elementary step CH3CHCH* + * → CH3CCH* + H* on RuAl(100) with Al termination; r²SCAN+rVV10//rev-vdW-DF2 (remark: the same calculation in rev-vdW-DF2 missed its lab check); ETS − EIS, with the adsorbed reactant as initial state: 1.11 eV
gas-phase dissociative electron attachment e⁻ + SnMe3(SiH3) → SnMe2(SiH3) + CH3⁻; B2GP-PLYP-D3(BJ)//ωB97X-D3(BJ) (remark: not checked against measurements); thermochemical threshold at 0 K: 2.88 eV
sublimation 1/2 Zn2(C10H14NO)2(Et)2(s) → ZnC12H19NO(g) (C10H14NO has SMILES Cc1cccc(CC(C)(C)[O-])n1), molecular crystal, space group P1, 1 formula unit per primitive cell; rev-vdW-DF2 (remark: this method missed its lab check on differences between like compounds; this functional's sublimation energies depend on the pseudopotentials); ΔE_sub (static, no vibrations): 156.9 kJ/mol; ΔH_sub(298 K) estimated as ΔE_static − 2RT: 151.9 kJ/mol
gaseous Ga(OSiH3), name: (siloxo)gallium; ωB97M-V//ωB97X-D3(BJ); spin degeneracy of the electronic ground state: 1
HF on fluorinated bixbyite In2O3(111) (3.4 bridging F/nm²), coverage 0.56 per nm², reacted: split into F (on In) and H (on O), 1 F-H bond opened; ωB97M-V//r²SCAN+rVV10 (remark: not checked against measurements; other products may be lower); ΔE_ads, reactive, from the gas phase (exothermic < 0): -1.13 eV
gaseous Mo(cod), name: (1,5-cyclooctadiene)molybdenum; ωB97M-V//ωB97X-D3(BJ) (remark: not checked against measurements; spin-contaminated); vertical electron affinity: 0.44 eV
cyclo-BBB adsorbed on Mo(321); optB88-vdW//rev-vdW-DF2 (remark: the same calculation in rev-vdW-DF2 missed its lab check); formation energy (reference species: BH3(g), H2(g)): -4.05 eV
one N atom replacing one O atom in amorphous In-Ga-Zn oxide (In:Ga:Zn atomic ratio 1:1:4), at an O site originally bonded to Ga at 1.84 Å, Ga at 1.88 Å, Zn at 2.02 Å, Zn at 2.25 Å; DD-PBE0 (remark: a learned potential made the glass; not checked against measurements, and a related check on crystals missed; a single hole may be bound too weakly; one site in one model); Ec − ε(+/0): 0.80 eV; ε(+/0) − Ev: 2.47 eV
Si-N cleavage reaction in the SiN_x wet etch by aqueous H3PO4 (model cluster SiH(OH)2-NHSiH3), 3 further explicit waters, etchant at 1 mol/L, associative path; ωB97M-V/SMD//B3LYP-D4 (remark: this method missed its lab check); Gibbs energy change ΔG for forming the prereaction complex from the separated reactants at 25 °C: 30.4 kJ/mol; relative Gibbs energy of TS1 (Si-O bond forming and H transfer, 25 °C, separated reactants taken as zero): 42.7 kJ/mol; Gibbs energy of the addition intermediate at 25 °C measured from the isolated reactants: 1.3 kJ/mol; Gibbs energy at 25 °C of the second transition state, where the silicon–nitrogen bond breaks, referenced to infinitely separated reactants: 9.8 kJ/mol; Gibbs free energy change from the separated reactants to the product complex at 25 °C: -37.1 kJ/mol
clean AlN(11-20), reaction Ge (adatom) + Al (top layer) → Ge (top layer) + Al (adatom) (incorporation of an adatom), 1.07 nm² cell; r²SCAN+rVV10 (remark: not checked against measurements); incorporation energy (negative if favorable): 1.18 eV
IrCuAl2 (Cmme, #67), r2SCAN structure, axes a < c < b; r²SCAN + spin-orbit coupling; ballistic conductance per unit area across the (111) plane: 0.105 ×10¹⁵ S/m²
product complex of the vapor-phase ligand redistribution AlH(CH3)2 + SiH2Cl2 → AlH(CH3)Cl + SiH2ClCH3, singlet; ωB97X-D3(BJ); length of the Al–C bond that is cleaved in the reaction: 3.76 Å; aluminum-carbon bond order from Mayer analysis for the bond that the reaction breaks: 0.00; length of the Si–Cl bond that is cleaved in the reaction: 3.53 Å; silicon-chlorine bond order from Mayer analysis for the bond that the reaction breaks: 0.04; separation of the aluminum and chlorine atoms between which the reaction forms a bond: 2.14 Å; Mayer bond order of the new Al–Cl bond made by the reaction: 1.03
clean (110) surface of tungsten, reaction Hacac → C5H7O2* + H* (by C-H scission; Hacac = acetylacetone (enol)), 1.13 nm² cell; rev-vdW-DF2//r²SCAN+rVV10 (remark: r2SCAN+rVV10 missed its lab check on barriers); reaction barrier from the adsorbed state: 0.18 eV; apparent activation energy relative to the separated reactants: -2.43 eV
P substituting for S in free-standing monolayer 1T-PtS2; dielectric-dependent range-separated hybrid r²SCAN; q at EF = E_VBM + Eg/2: 0.00 e; highest thermodynamically stable charge state: 1 e; minimum stable defect charge q_min: -1 e
an O vacancy holding one H in amorphous In-W oxide (In:W = 14:1), charge -1, with H bonded to In at 1.76 Å, In at 2.29 Å, and 2.64 Å from the nearest O; r²SCAN (remark: a learned potential made the glass; this method's wavenumbers just missed their lab check); highest-frequency H vibrational mode (harmonic): 1673 cm⁻¹; Bader net charge on hydrogen: -0.43 e
aqueous reaction of water with the HfO2 model cluster Hf(OH)2F-OHf(OH)3 that breaks the Hf–O bond, 3 further explicit waters, in pure water, hydrolysis; LC-ωPBE-D3(BJ)/SMD//B3LYP-D4 (remark: this method missed its lab check; the change with temperature is unreliable; the metal has fewer neighbors than in many solids, so may react far more easily than its film; the metal may hold too few waters; ωB97M-V's barriers on metals are below measured ones; forms with a further bridge, which can be much lower, were left out); lg(k/s⁻¹) per bond from Eyring theory in pure H2O at 80 °C: 4.0; lg(k/s⁻¹) per bond from Eyring theory in pure H2O at 160 °C: 5.5
CH3* dissociation to CH2* + H* over ε-TaN(10-11) with N termination; rev-vdW-DF2 (remark: not checked against measurements); ΔrE for separately adsorbed species: -0.65 eV
tetragonal (P42/nmc) ZrO2 with Gd on 3.12% of the cation sites and Ta on 3.12% of the cation sites, stress-free, one quasi-random Zr30GdTaO64 cell; r²SCAN+rVV10; density: 6.304 g/cm3; effective polar phonon wavenumber: 190 cm⁻¹
β-Si3N4 (P6_3/m, #176), N-site Ge (GeN), charge -1, on the N site with 3 Si at 1.73 to 1.74 Å, atom: Ge with 3 Si at 2.16 to 2.21 Å, part of the defect; r²SCAN; net Bader charge on Ge in the ground state: -0.69 e
aqueous equilibrium [MoO3(H3SiO4)]⁻ + H4SiO4 ⇌ [MoO2(H3SiO4)2(OH)]⁻, ligand, in any protonation state: silicate; PBE0-D3(BJ)/SMD//B3LYP-D4 with 12 explicit outer waters (remark: not checked against measurements, and ωB97M-V/SMD's mean absolute error on binding constants is 1.8 log units); log K at 25 °C: -6.4
diamond cubic Si (Fd-3m), Al on Si's site next to Ga on Si's site, charge -1, spin 1/2, about C3v symmetry, nucleus: Si with 3 Si at 2.34 to 2.36 Å and 1 Ga at 2.37 Å, 2.37 Å from the atom with the most spin, mean of 3 alike; HSE06; integrated spin magnetization in the atom's Voronoi volume: 0.029 electrons; s contribution to the site's PAW-sphere spin magnetisation: 0.001 electrons; net p-electron spin within the atom's projector augmented-wave sphere: 0.007 electrons; d-orbital spin population in the atom's PAW sphere: 0.003 electrons
freestanding Al2O3 thin film with (001) surfaces and 6 cation layers derived from the bulk θ structure (C2/m), indexed on a 11.8 × 2.9 × 5.6 Å cell, 2×1 cell, with 2 × (O replaced by NH) on each face per 34 Å² cell; one-shot HSE06 on r²SCAN+rVV10 orbitals and geometries (remark: not checked against measurements; sensitive to the arrangement of H; the k-mesh can miss a band edge); average ionization potential of the two surfaces: 7.26 eV; mean of the top- and bottom-surface EAs: 1.63 eV; calculated electronic band gap (counting any surface states): 5.63 eV
hydroxylated (0001) surface of α-quartz SiO2 with 9.7 geminal Si-OH groups per nm², etch step (*O)SiF3 + PF5(g) → *OPF4 + SiF4(g) (PF5 breaking the last Si-O back bond; once the site has reacted with 1 HF), 1.44 nm² cell; HSE06-D3(BJ)//r²SCAN+rVV10 with a ωB97M-V cluster correction (remark: r2SCAN+rVV10 missed its lab check on barriers; other bonds change too; the saddle covers only part of the step); reverse activation energy relative to the adsorbed products: 1.05 eV
wurtzite Al0.67Sc0.33N co-doped with Zn (2.08% of cation sites) and Si (2.08% of cation sites), stress-free, one quasi-random Al30Sc16SiZnN48 cell; HSE06; vL along c at constant D: 8.77 km s⁻¹